Simulation summary

We ran r2SCAN molecular dynamics on the recoil ejection of SiF from the surface of Si(111) with an on-top Cl monolayer (one per top Si) in which F replaces Cl at an areal density of 2.6 nm⁻² (kick along the outward normal to the group SiF as a whole, which has 3 Si-Si bonds to the surface and whose Si lies 2.06 Å below the highest atom, 1.15 nm² cell at 0 K, one trajectory after a recoil of 7.731 eV) and found that its restoring force on the SiF group at t = 9.38 fs is 3.32 eV/Å, its restoring force on the SiF group at t = 19.9 fs is 4.54 eV/Å, its restoring force on the SiF group at t = 33.34 fs is 2.20 eV/Å, its restoring force on the SiF group at t = 49.5 fs is 0.69 eV/Å, its restoring force on the SiF group at t = 67.37 fs is 0.77 eV/Å and its restoring force on the SiF group at t = 86.85 fs is 0.57 eV/Å.